hexagonal CrGeHf in P-62m, no. 189 by DFT-PBE => net spin moment 0.55 Bohr magnetons per atom
tetragonal CrO6RuSr2 in P4/mcc, no. 124 by r²SCAN+U => net spin moment 0.00 Bohr magnetons per atom
hexagonal I3Nb in P63/mcm, no. 193 by DFT-r2SCAN (remark: the magnetic order is undecided) => net spin moment 0.00 Bohr magnetons per atom
AgBiTe2 in P-3m1 by r²SCAN+rVV10 => net spin moment 0.00 Bohr magnetons per atom
monoclinic Cu3O6Sr2 in C2/m, no. 12 by DFT-PBE => net spin moment 0.00 Bohr magnetons per atom
cubic LaNi4Y in F-43m, no. 216 by DFT-PBEsol => net spin moment 0.00 Bohr magnetons per atom
GdPtAu in Pnma by DFT-r2SCAN (remark: the magnetic order is undecided) => net spin moment 2.40 Bohr magnetons per atom
ZrIrSi in P-62m by DFT-r2SCAN => net spin moment 0.00 Bohr magnetons per atom
rhombohedral LiN2W in R3m, no. 160 by DFT-r2SCAN (remark: the magnetic order is undecided) => net spin moment 0.12 Bohr magnetons per atom
orthorhombic AsFe2GeTi2 in Pmc21, no. 26 by DFT-r2SCAN => net spin moment 0.00 Bohr magnetons per atom
KSbS2 in Pc by HSE06+D3 => net spin moment 0.00 Bohr magnetons per atom
rhombohedral CsLa4Sb3Se2 in R3m, no. 160 by DFT-HSE06 => net spin moment 0.00 Bohr magnetons per atom
trigonal MnNi2S2 in P-3m1, no. 164 by DFT-r2SCAN => net spin moment 0.62 Bohr magnetons per atom
orthorhombic AgBr6Cs2Cu in Cmmm, no. 65 by HSEsol => net spin moment 0.00 Bohr magnetons per atom
tetragonal Cu2NbO8Sr2Y in P4/mmm, no. 123 by DFT-r2SCAN => net spin moment 0.00 Bohr magnetons per atom
tetragonal CsIKSn in I-42m, no. 121 by r²SCAN+rVV10 => net spin moment 0.00 Bohr magnetons per atom
ThScSi in P4/nmm by DFT-r2SCAN => net spin moment 0.05 Bohr magnetons per atom
Ca2MgCd3 in P63/mmc by DFT-r2SCAN => net spin moment 0.00 Bohr magnetons per atom
monoclinic Ag3AuTe2 in Pc, no. 7 by r²SCAN+rVV10 => net spin moment 0.00 Bohr magnetons per atom
monoclinic FLiO2V in Cc, no. 9 by r²SCAN+rVV10 => net spin moment 0.20 Bohr magnetons per atom
cubic Al4Cu3LaO12 in Im-3, no. 204 by DFT-r2SCAN => net spin moment 0.00 Bohr magnetons per atom
orthorhombic BrCl3Pb2 in Pmn21, no. 31 by r²SCAN+rVV10 => net spin moment 0.00 Bohr magnetons per atom
C15 Fe2Y by DFT-r2SCAN => net spin moment 1.23 Bohr magnetons per atom; vs lab value: saturation moment per atom = 0.967 μB (0 K)
LiEu2Pt3 in R-3m by DFT-r2SCAN => net spin moment 2.35 Bohr magnetons per atom